Simulation summary

Within transition-state theory on r2SCAN+rVV10, the reaction O-H* + Ru(EtCp)2 → O-Ru(EtCp)* + EtCpH (Ru(EtCp)2 = bis(ethylcyclopentadienyl)ruthenium) at a full inhibitor layer of acetic acid (bound by AcOH + OH* → C2H3O2* + H2O; 0.7 per nm²) on methylated amorphous SiO2 with 2.8 Si-CH3/nm² and 1.4 OH/nm² (model of SiOCH) (supercell area 1.45 nm², p_gas = 10 Pa) (remark: not checked against measurements; one patch of a glass that a learned potential made; the slab may have a lower form; with estimated vibrations) is found to have a log10 of the net rate per site in s⁻¹, ignoring competing reactions (150 °C) of -25.1, a log10 of the net rate per site in s⁻¹, ignoring competing reactions (250 °C) of -19.5 and a log10 of the net rate per site in s⁻¹, ignoring competing reactions (350 °C) of -15.7.